Computed values

With binary-encounter-Bethe (BEB) theory on Hartree-Fock orbitals with an ωB97M-V threshold, we obtain for gaseous SiH2(OtBu) (name: (tert-butoxo)dihydridosilicon) (remark: not checked against measurements) a Maxwellian electron-impact ionization rate coefficient at T<sub>e</sub> = 2 eV of 4.9e-16 m³/s, a Maxwellian electron-impact ionization rate coefficient at T<sub>e</sub> = 3 eV of 3.2e-15 m³/s, a Maxwellian electron-impact ionization rate coefficient at T<sub>e</sub> = 5 eV of 1.9e-14 m³/s and a Maxwellian electron-impact ionization rate coefficient at T<sub>e</sub> = 10 eV of 1e-13 m³/s.
With binary-encounter-Bethe (BEB) theory on Hartree-Fock orbitals with an ωB97M-V threshold, we obtain for gaseous MoO(OH)2 (name: dihydroxooxomolybdenum) (remark: not checked against measurements; Hartree-Fock's electronic state may differ from DFT's; a ground state's spin is unsure) a Maxwellian electron-impact ionization rate coefficient at T<sub>e</sub> = 2 eV of 1.6e-16 m³/s, a Maxwellian electron-impact ionization rate coefficient at T<sub>e</sub> = 3 eV of 1.3e-15 m³/s, a Maxwellian electron-impact ionization rate coefficient at T<sub>e</sub> = 5 eV of 9.1e-15 m³/s and a Maxwellian electron-impact ionization rate coefficient at T<sub>e</sub> = 10 eV of 5.2e-14 m³/s.